Calculated properties

Compound  Space group  System  Functional  Result
Ca2Al3  Fdd2  -  DFT (r2SCAN)  length of lattice vector a 10.18 Å; unit-cell parameter b 15.76 Å; cell length c 6.102 Å; theoretical density 2.187 g/cm3; mean NN distance 2.853 Å; minimum atomic pair distance r_min 2.660 Å
6H-BaRuO3  -  H_O (site 1 of 2), 1 of 18 replaced  DFT (PBEsol)  average DOS within approximately ±0.4 eV of the Fermi level 0.625 states/eV per atom
(11-20) rhombohedral AuCu5Sn6 surface  R-3  3.6 Å thick layer  DFT (r2SCAN)  surface energy σ 0.66 J m-2
MgSn2O3  C2/m  -  r2SCAN-L  50th-percentile optical transition energy 4.861 eV